First-principles data

tetragonal Nb₂MoRh in P4/mmm was studied in r²SCAN, where its shear modulus equals 79.4 GPa, its Young's modulus of elasticity equals 214 GPa, its negative ratio of transverse to axial strain equals 0.35, its theoretical density equals 9.80 g cm⁻³, its bulk modulus of elasticity equals 230 GPa and its A^U equals 0.14.

PrAl3Br12 in P3121 was studied in HSE06 (remark: 4f levels left out), where its theoretical E_g (direct) equals 4.61 eV.

Within r²SCAN, HfMo2Be9 in R-3m is found to have a plasma frequency ω_p of 2.11 eV, a v_F,rms of 4.52 ×10⁵ m/s, a ρ·λ of 51.8 ×10⁻¹⁶ Ω m², a minimum plasma frequency of 2.04 eV, a maximum plasma energy ħω_p of 2.15 eV and a ρ_0λ along the best axis of 48.8 ×10⁻¹⁶ Ω m².

Within r²SCAN, tetragonal ZrAgSn₂ in P4/nmm is found to have a mean Bader atomic volume of zirconium of 16.7 Å³, a mean Bader atomic volume of silver of 19.6 Å³ and a mean Bader atomic volume of tin of 25.0 Å³.